Computed values

Compound; Case; Method; Remark; Result
amorphous In-Ga-Zn oxide (In:Ga:Zn = 4:2:3); "O atom (bonded to 2 In and 1 Ga; to 1 In, 1 Ga and 1 Zn without the defect; 3.16 Å from the defect) at an O vacancy (charge 0; the missing O was bonded to 1 In, 1 Ga and 1 Zn; nearest metals In at 1.4 Å, Zn at 1.9 Å, Zn at 2.7 Å, Ga at 3.1 Å and In at 3.4 Å)"; LAK on r2SCAN geometries; "such values missed their lab check; a learned potential made the glass"; ¹⁷O QCC (C_Q) 5.00 MHz
the reaction HfNI* → HfN* + I* on Hf/N-terminated HfN(100); -; rev-vdW-DF2; "the saddle has no imaginary mode on a rigid slab; the program warned about an electronic state; the saddle is mainly another motion than the bond's breaking"; "transition-state Hf–I bond length for the bond being broken 5.57 angstrom; net Bader charge of the adsorbate at the transition state -1.04 e; zero-point energy contribution to the forward activation barrier -0.01 eV"